Simulation summary

Formula & Symmetry & System & Method & Remark & Result \\
\hline
GaInZnO$_{4}$ & R3m & Mg dopant on an In site, ordered structure, +1 charge state, defect concentration 1×10²⁰ cm⁻³, electron-phonon scattering neglected & r2SCAN + T-matrix and Boltzmann transport & this method missed its lab check on dopants that give free carriers; the defect's scattering is probably a little low; the real, disordered material conducts heat much less well & mean defect scattering rate of 0.5 THz phonons 0.087 ns⁻¹; mean defect scattering rate of 1 THz phonons 1.4 ns⁻¹; mean defect scattering rate of 1.5 THz phonons 8.6 ns⁻¹; mean defect scattering rate of 2 THz phonons 24 ns⁻¹; mean defect scattering rate of 3 THz phonons 65 ns⁻¹; mean defect scattering rate of 4 THz phonons 92 ns⁻¹ \\
gas-phase reaction Co(MeCp)(C2H4)2 → Co(C2H4)2 + MeCp & - & - & CCSD(T)//PBE0-D3(BJ) & not checked against measurements; a large T1 diagnostic; the program warned about an electronic state & ΔH$_{diss}$(298 K) of the bond 345.0 kJ mol⁻¹ \\
hydroxylated wurtzite ZnO(0001) with a bridging OH density of 5.6 × 10¹⁴ cm⁻² & - & surface Zn atom (bonded to 4 O; 1.3 Å below the adsorbate-free surface's top heavy atom; one of 2 alike) beside reacted HBr (split into Br (on Zn) and H (on O)), adsorbed at a surface density of 0.92 × 10¹⁴ per cm² & r2SCAN ΔSCF on r2SCAN+rVV10 geometries & its lab check passed, but had no case like this; the slab has an unscreened polarization field; the slab's own field lowers the top's lines by roughly 0.2 eV against the substrate's; its calibration, in a metal, may not carry over; other products may be lower & Zn 2p3/2 XPS peak position on a binding-energy scale zeroed at the adsorbate-free surface's vacuum level and calibrated with one measured line 1024.56 eV \\
undercoordinated Si atom with three C neighbours near the interface of 4H-SiC/SiO$_{2}$ on the polar faces of the 4H-SiC & - & 0.8 Å into the 4H-SiC from interface 1, the Si face, (0001), of 4H-SiC against SiO2, total charge 0, reaction: Si• + H2O → Si-OH + H & LC-ωPBE & one path at one site in one model; the released atom ends up bonded, not free; not checked against measurements & energy change from the isolated neutral dangling bond and gaseous H$_{2}$O to the initial state -0.28 eV; transition-state energy relative to the isolated neutral dangling bond and gas-phase H$_{2}$O 1.06 eV; final-state energy on the reaction path, measured from the unreacted neutral dangling bond and isolated H$_{2}$O -1.91 eV \\
CH$_{3}$N(CH$_{2}$)CH$_{2}$CHN(CH$_{2}$)CH$_{3}$* dissociation into CH$_{3}$NCH$_{2}$CHN(CH$_{2}$)CH$_{3}$* and CH$_{2}$* on the Co/Si-terminated CoSi(100) surface & - & - & optB88-vdW//rev-vdW-DF2 & not checked against measurements & ΔE$_{rxn}$ (species adsorbed separately) -0.24 eV \\
EtCOOH adsorbed on Si(100)-(2×1), with one OH and one H on each dimer, and every OH on the same side of the row & - & coverage 0.85 per nm², intact & HSE06-D3//r2SCAN+rVV10 & not checked against measurements; at best metastable, as a reacted form is lower in r2SCAN+rVV10 & E$_{ads}$ (negative for stable adsorption) -0.79 eV \\
gaseous Zn(SiMe3) & - & name: (trimethylsilyl)zinc & CCSD(T)//ωB97X-D3(BJ) & not checked against measurements & vertical IE 6.27 eV; adiabatic ionisation energy 5.96 eV; electron affinity (vertical) 0.62 eV; adiabatic electron affinity (EA_a) 0.91 eV; anion vertical electron detachment energy (VEDE) 1.14 eV \\
conversion of adsorbed cyclo[CCHCHCHCHCH] to adsorbed CHCHCHCHCHC on TiN(100) terminated by both N and Ti & - & - & harmonic transition-state theory on optB88-vdW//rev-vdW-DF2 & the same calculation in rev-vdW-DF2 missed its lab check on barriers & log10 of the forward rate coefficient in s⁻¹ at 200 °C -11.1; log10 of the forward rate coefficient in s⁻¹ at 300 °C -7.1; log10 of the forward rate coefficient in s⁻¹ at 400 °C -4.3; log₁₀ of the backward rate constant k$_{b}$ (s⁻¹) at 300 °C 10.2 \\
Hf$_{0.5}$Zr$_{0.5}$O$_{2}$:Ge (polar orthorhombic, Pca2_1) with Ge on 3.12% of cation sites and 3.12% of O sites vacant, the vacancies uncompensated & - & 0 GPa, one Zr$_{16}$Hf$_{15}$GeO$_{62}$ quasirandom supercell, spatially uniform +P to −P switching, cross-plane oxygen motion through Pbcm & r2SCAN meta-GGA & not checked against measurements & barrier height for polarization switching 147.7 meV per formula unit; end-point energy difference of the switching path (final minus initial) at fixed dopant arrangement 15.9 meV per formula unit; c-axis spontaneous polarization, half the polarization change on switching 68.3 μC/cm² \\
AlN:P (wurtzite, 4.17% of anion sites substituted) & - & supercell of Al$_{48}$P$_{2}$N$_{46}$, σ$_{ij}$ = 0 for all components & DFT-LDA & not checked against measurements & lattice parameter a 3.119 Å; cell length c 4.989 Å \\
molybdenite (MoS$_{2}$) & P6$_{3}$/mmc & Sn dopant on a Mo site & DD-RSH-CAM & - & q$_{max}$ (stable charge states) 0.00 e; lowest stable charge state q -2 e \\
O(2×2)/Ru(0001) surface with hcp-site O at 1/4 ML coverage & - & C atom (in C14H17Ru; bonded to 2 H and C, and to 2 Ru of the surface) of the adsorbed product of the step Ru(EtCp)2 → C14H17Ru* + H* (Ru(EtCp)2 dissociates at a C-H bond of an ethyl's CH3), adsorbed at a surface density of 0.99 × 10¹⁴ per cm² & RPBE ΔSCF on r2SCAN+rVV10 geometries & its lab check passed, but had no case like this; the product may have lower forms & C 1s binding energy (referenced to the Fermi level, calibrated to one measured line) 283.58 eV \\
the gas-phase reaction InCl3(NMe3) → InCl3 + NMe3 & - & - & a collision-limit estimate on ωB97M-V//PBE0-D3(BJ) & not checked against measurements & upper limit of log10 k∞ (k∞ in s⁻¹) at 200 °C 1.9; upper limit of log10 k∞ (k∞ in s⁻¹) at 300 °C 4.8; upper limit of log10 k∞ (k∞ in s⁻¹) at 400 °C 6.9 \\
the reaction CH2CNH* → CH2CN* + H* on Si-terminated TaSi2(10-12) & - & - & harmonic transition-state theory on optB88-vdW//rev-vdW-DF2 & the same calculation in rev-vdW-DF2 missed its lab check on barriers & log10 of the forward rate coefficient in s⁻¹ at 200 °C 2.2; log10 of the forward rate coefficient in s⁻¹ at 300 °C 4.2; log10 of the forward rate coefficient in s⁻¹ at 400 °C 5.6; log₁₀(k_−1/s⁻¹), reverse step, per site with θ = 1 for each reacting adsorbate, T = 300 °C 4.5; log10 of the reaction probability per gas-surface collision at 300 °C 0.0 \\
gas-phase dissociation SiMeF2⁺ → SiMeF⁺ + F & - & - & ωB97M-V//ωB97X-D3(BJ) & not checked against measurements & ΔE of dissociation at 0 K 6.28 eV \\
beta-SiC & - & Sr dopant on a C site & G0W0 from r2SCAN + r2SCAN relaxation energies & an unsure finite-size correction; not converged with the cell's size; not checked against measurements & transition level ε(4+/3+) measured from the VBM 0.76 eV \\
a-In–Ga–Zn–O with cation ratio In:Ga:Zn = 4:1:1 & - & O atom (bonded to 3 In and 1 Ga; 2.45 Å from the defect) at interstitial H (charge +1; as a hydroxyl; nearest metals In at 2.6 Å, Zn at 2.6 Å, In at 2.7 Å, In at 2.8 Å and Ga at 3.2 Å) & LAK on r2SCAN geometries & such values missed their lab check; a learned potential made the glass & ¹⁷O quadrupolar coupling constant C_Q 2.13 MHz \\
Cu(111) with adsorbed ZrF$_{4}$ and no other surface species or termination layer & - & molecular adsorbate, areal density 1.14 nm⁻² & r2SCAN+rVV10 & - & Q$_{Bader}$(adsorbate), net -0.15 e; adsorbate-induced work function change 0.41 eV \\
an isolated pair of neutral Al and La atoms & - & lowest electronic state found, head-on collision, by centre-of-mass energy & scalar-relativistic r2SCAN & not checked against measurements & turning-point distance for a collision energy of 300 eV 0.794 Å; turning-point distance for a collision energy of 1000 eV 0.551 Å; turning-point distance for a collision energy of 3000 eV 0.3714 Å \\
gas-phase reaction La(SiMe3)Cl2 → LaCl2 + SiMe3 & - & - & a collision-limit estimate on ωB97M(2)//PBE0-D3(BJ) & not checked against measurements & upper limit of log10 k∞ (k∞ in s⁻¹) at 200 °C -6.5; upper limit of log10 k∞ (k∞ in s⁻¹) at 300 °C -2.1; upper limit of log10 k∞ (k∞ in s⁻¹) at 400 °C 1.0 \\
gas-phase dissociative electron attachment e⁻ + AlMe(OH)2 → Al(OH)2⁻ + CH3 & - & - & PBE0-D3(BJ)//ωB97X-D3(BJ) & not checked against measurements & thermochemical threshold at 0 K 2.13 eV \\
MnP-type PtSi(010) roughened by a half-monolayer strip of its own atoms between two straight steps & - & neighbouring steps ca. 11.9 Å apart, surface area 134 Å² per cell & PBEsol+SOC + Boltzmann transport & the same calculation in r2SCAN missed its lab check on pure metals & diffusivity of surface scattering, 1 - p (0 if perfectly specular) 0.631; Δρ·d per surface, thick-film limit, averaged over current directions 17.52 μΩ cm nm; surface-induced resistivity increment times thickness, Δρ$_{s}$·d, per surface (thick film, step-parallel transport along [100]) 13.19 μΩ cm nm; Δρ·d per surface (thick-film limit, current along [001], across the steps) 21.80 μΩ cm nm \\
ordered Hf$_{0.5}$Zr$_{0.5}$O$_{2}$ & Pc & interstitial O, polar orthorhombic polymorph, (001) planes occupied alternately by hafnium and zirconium, defect of net charge 0 at the oxygen position 2.04 to 2.16 Å from 2 Zr and 2.13 Å from 1 Hf & r2SCAN meta-GGA & such values missed their lab check, which had only other elements & Hf 4f initial-state CLS (binding-energy scale, perfect-crystal reference) of one atom at a distance of 2.1 Å from the defect centre -0.11 eV; Zr 3d initial-state CLS (binding-energy scale, perfect-crystal reference) of one atom at a distance of 2.2 Å from the defect centre -0.03 eV; Hf 4f initial-state CLS (binding-energy scale, perfect-crystal reference) of one atom at a distance of 2.7 Å from the defect centre 0.15 eV; Zr 3d initial-state CLS (binding-energy scale, perfect-crystal reference) of one atom at a distance of 2.8 Å from the defect centre -0.03 eV; Hf 4f initial-state CLS (binding-energy scale, perfect-crystal reference) of one atom at a distance of 3.5 Å from the defect centre 0.09 eV; Zr 3d initial-state CLS (binding-energy scale, perfect-crystal reference) of one atom at a distance of 4.5 Å from the defect centre -0.13 eV \\
symmetric [1$\bar{2}$10] tilt GB on the (20$\bar{2}$1) plane in hcp Ti & - & - & DFT (PBEsol) & the same calculation in r2SCAN missed its lab check & grain boundary energy 0.424 J/m2 \\
electron-impact fragmentation of ReBr$_{2}$ gas into the cation ReBr⁺ and the atomic anion Br⁻ & - & - & CCSD(T)//ωB97X-D3(BJ) & not checked against measurements & thermochemical threshold at 0 K 8.40 eV \\
the aqueous equilibrium [Ru(H2O)6]³⁺ + C7H4O3²⁻ ⇌ [Ru(C7H4O3)(H2O)4]⁺ + 2 H2O & - & ligand, in any protonation state: salicylate & LC-ωPBE-D3(BJ)/SMD//B3LYP-D4 with no outer waters & the same calculation in ωB97M-V/SMD missed its lab check; the method's mean absolute error on like measurements is 8.8 log units & log K for binding at 25 °C 38.9 \\
a-In–Ga–Zn–O with cation ratio In:Ga:Zn = 10:1:1 & - & O atom (bonded to 2 In and 2 Zn; 2.97 Å from the defect) at interstitial H (charge +1; as a hydroxyl; nearest metals Zn at 2.2 Å, In at 2.5 Å, In at 2.6 Å, In at 2.7 Å and In at 2.9 Å) & r2SCAN meta-GGA & such values missed their lab check; a learned potential made the glass & ¹⁷O quadrupolar coupling constant C_Q 1.82 MHz; asymmetry parameter of the nuclear quadrupole interaction 0.84 \\
fluorinated monoclinic ZrO$_{2}$($\bar{1}$11) with a surface F density of 18.0 × 10¹⁴ cm⁻² & - & surface F atom (bonded to Zr; level with the surface's top heavy atom; one of 3 alike) & r2SCAN+rVV10 & the surface is metastable, as it has a lower form & F–Zr bond length 1.89 Å \\
the gas-phase oxygen transfer CrO2Cl2 + CO → CrOCl2 + CO2 & - & - & ωB97M-V//ωB97X-D3(BJ) & this method missed its lab check on activation energies; spin-contaminated & 298 K activation enthalpy for the singlet channel measured from the separated-reactant asymptote 83.3 kJ mol⁻¹ \\
MoSe$_{2}$ (2H polytype, P63/mmc) containing 3.2×10²⁰ V atoms per cm³ on 2% of its Mo lattice sites & - & layered bulk, periodic dopants (q = 0), undoped r2SCAN+rVV10 cell, w/o SOC & TASK on r2SCAN+rVV10 geometries & not checked against measurements & energy of the conduction valley at 0.25 of the way from K to H relative to the band edge (undoped host) 0.032 eV; change on doping in the energy of the conduction valley at 0.25 of the way from K to H relative to the band edge -0.008 eV; depth of the valence valley at K below the valence band edge (undoped host) 0.330 eV; change on doping in the depth of the valence valley at K below the valence band edge -0.044 eV \\
pair of neutral In and Xe atoms in vacuum & - & state: lowest found, energy reference: free atoms & scalar-relativistic Hartree-Fock & not checked against measurements & energy relative to the separated atoms at R = 1.4 Å 65.34 eV; energy relative to the separated atoms at R = 1.5 Å 46.45 eV; energy relative to the separated atoms at R = 1.6 Å 33.42 eV; energy relative to the separated atoms at R = 1.8 Å 17.70 eV; energy relative to the separated atoms at R = 2 Å 9.591 eV; energy relative to the separated atoms at R = 2.2 Å 5.322 eV \\
baddeleyite-type HfO$_{2}$ & - & Si dopant on a Hf site, charge +1, spin 1/2, about C1 symmetry, nucleus: O with 3 Hf at 2.07 to 2.19 Å and 1 O at 2.19 Å, with the most spin & HSE06 hybrid DFT & - & p-orbital spin population in the atom's PAW sphere 0.428 electrons \\